First-principles data

## FeLu$_3$O$_6$ (#36)
LC-ωPBE results
net moment: 0.50 μB per atom